crystal	symmetry	theory	result
Cs<sub>2</sub>NaScP<sub>2</sub>	Ibam	r²SCAN+rVV10	Cs 5p orbital occupancy per atom 5.9; normalized first moment of the occupied Cs 5p projected density of states about the VBM -9.52 eV; Sc 3d orbital occupancy per atom 1.7; P 3p orbital occupancy per atom 4.5; normalized first moment of the occupied P 3p projected density of states about the VBM -1.09 eV
CsCuScCl₅	C2/c	r²SCAN+rVV10	Cs 5p orbital occupancy per atom 6.0; normalized first moment of the occupied Cs 5p projected density of states about the VBM -7.74 eV; Cu 3d orbital occupancy per atom 9.8; normalized first moment of the occupied Cu 3d projected density of states about the VBM -0.44 eV; Sc 3d orbital occupancy per atom 1.5; Cl 3p orbital occupancy per atom 5.6
CaCuAu<sub>4</sub>Ga<sub>2</sub>	R-3m	DFT-r2SCAN	Ga 4p orbital occupancy per atom 2.6; centroid of the occupied Ga 4p PDOS (E<sub>F</sub> = 0) -3.59 eV
Ba<sub>4</sub>Pt<sub>3</sub>Zn	Pmm2	DFT-r2SCAN	Ba 5p orbital occupancy per atom 6.0; centroid of the occupied Ba 5p PDOS (E<sub>F</sub> = 0) -13.95 eV; Pt 5d orbital occupancy per atom 9.5; centroid of the occupied Pt 5d PDOS (E<sub>F</sub> = 0) -2.66 eV; Zn 3d orbital occupancy per atom 10; centroid of the occupied Zn 3d PDOS (E<sub>F</sub> = 0) -7.48 eV
Cs<sub>2</sub>YbF<sub>5</sub>	C2/m	DFT-r2SCAN	F 2p orbital occupancy per atom 5.7; normalized first moment of the occupied F 2p projected density of states about the VBM -2.75 eV
CaYRu<sub>2</sub>In<sub>4</sub>	Amm2	DFT-r2SCAN	Y 4d orbital occupancy per atom 2.0; centroid of the occupied Y 4d PDOS (E<sub>F</sub> = 0) -2.30 eV; Ru 4d orbital occupancy per atom 7.7; centroid of the occupied Ru 4d PDOS (E<sub>F</sub> = 0) -1.60 eV; In 5s orbital occupancy per atom 1.1; centroid of the occupied In 5s PDOS (E<sub>F</sub> = 0) -5.76 eV
Ni<sub>2</sub>RhIr	I-4m2	DFT-r2SCAN	Ni 3d orbital occupancy per atom 8.8; centroid of the occupied Ni 3d PDOS (E<sub>F</sub> = 0) -2.06 eV; Rh 4d orbital occupancy per atom 8.2; centroid of the occupied Rh 4d PDOS (E<sub>F</sub> = 0) -3.52 eV; Ir 5d orbital occupancy per atom 7.9; centroid of the occupied Ir 5d PDOS (E<sub>F</sub> = 0) -3.77 eV
CsK<sub>3</sub>Te<sub>2</sub>	Pmc2<sub>1</sub>	r²SCAN+rVV10	Te 5p orbital occupancy per atom 5.4; normalized first moment of the occupied Te 5p projected density of states about the VBM -0.40 eV
RhPt<sub>6</sub>Zn	P4/mmm	DFT-r2SCAN	Rh 4d orbital occupancy per atom 8.2; centroid of the occupied Rh 4d PDOS (E<sub>F</sub> = 0) -2.72 eV; Pt 5d orbital occupancy per atom 9.0; centroid of the occupied Pt 5d PDOS (E<sub>F</sub> = 0) -3.50 eV; Zn 3d orbital occupancy per atom 10; centroid of the occupied Zn 3d PDOS (E<sub>F</sub> = 0) -7.28 eV
LaSbF8	P21/m	DFT-r2SCAN	Sb 5p orbital occupancy per atom 0.8; normalized first moment of the occupied Sb 5p projected density of states about the VBM -4.64 eV; F 2p orbital occupancy per atom 5.5; normalized first moment of the occupied F 2p projected density of states about the VBM -2.04 eV
BaCaZrSnO<sub>6</sub>	F-43m	DFT-r2SCAN	Ba 5p orbital occupancy per atom 5.9; normalized first moment of the occupied Ba 5p projected density of states about the VBM -10.32 eV; Zr 4d orbital occupancy per atom 1.9; normalized first moment of the occupied Zr 4d projected density of states about the VBM -2.93 eV; Sn 5s orbital occupancy per atom 0.6; normalized first moment of the occupied Sn 5s projected density of states about the VBM -6.21 eV
Pb<sub>2</sub>AsI	R-3m	r²SCAN+rVV10	Pb 6s orbital occupancy per atom 1.9; centroid of the occupied Pb 6s PDOS (E<sub>F</sub> = 0) -8.28 eV; Pb 6p orbital occupancy per atom 1.7; As 4s orbital occupancy per atom 1.6; centroid of the occupied As 4s PDOS (E<sub>F</sub> = 0) -10.80 eV; As 4p orbital occupancy per atom 3.8